HSE run on ScSbSeTe2, sheet, +0.5% uniaxial strain along a shortest lattice vector (remark: doubtful) finished: E_vac − E_CBM = 4.98 eV
r²SCAN run on PtZrTiS6, 2D sheet finished: E_vac − E_CBM = 5.28 eV
GGA-PBE run on CrMoO6, 2D sheet (remark: doubtful) finished: E_vac − E_CBM = 6.92 eV
HSE06@PBE run on Mo2SeS3, sheet, -0.8% biaxial strain in its plane finished: E_vac − E_CBM = 3.63 eV
GGA-PBEsol run on GeSc2Te4, 2D sheet finished: E_vac − E_CBM = 4.56 eV
GGA-PBEsol run on FeGaO2Cl2, sheet (remark: doubtful) finished: E_vac − E_CBM = 6.20 eV
GGA-PBEsol run on Bi2Sb2SeTe5, 2D sheet finished: E_vac − E_CBM = 4.50 eV
HSE run on CaCdCl4, 2D sheet, uniaxially strained in-plane by +1.5%, normal to a shortest lattice vector finished: E_vac − E_CBM = 3.52 eV
LDA run on MoS2, 2D sheet finished: E_vac − E_CBM = 4.29 eV
GGA-PBE run on WMoSe4, 2D sheet, uniaxially strained in-plane by +1.5%, normal to a shortest lattice vector finished: E_vac − E_CBM = 3.86 eV
HSE06@PBE run on MoSSe, sheet, +1% biaxial strain in its plane (remark: doubtful) finished: E_vac − E_CBM = 3.42 eV
PW91 run on Sb2STe2, 2D sheet finished: E_vac − E_CBM = 4.42 eV